Calculated properties

ordered Cd0.25Zn0.75O (Pmm2) by PET-OMat-S+D3(BJ) (machine-learned potential) → G_Hill 32.96 GPa, aggregate Young's modulus Y (VRH) 90.82 GPa, polycrystalline Poisson's ratio ν (Hill average) 0.378, longitudinal acoustic velocity (polycrystalline average) 5.331 km/s, shear sound speed (polycrystalline) 2.364 km/s, Debye temperature Θ_D from the average sound velocity 336.8 K
Fe2Pt3Co (C2/m) by PET-OMat-S (machine-learned potential) → G_Hill 87.71 GPa, aggregate Young's modulus Y (VRH) 229.6 GPa, polycrystalline Poisson's ratio ν (Hill average) 0.309, longitudinal acoustic velocity (polycrystalline average) 4.579 km/s, shear sound speed (polycrystalline) 2.409 km/s, Debye temperature Θ_D from the average sound velocity 334.0 K